DFT results

We ran PET-OMAD-S (machine-learned potential) on Ta2NbC3 [P-3m1] (remark: without LO-TO splitting) and found that its highest-frequency Γ mode without LO–TO splitting is 682 cm⁻¹.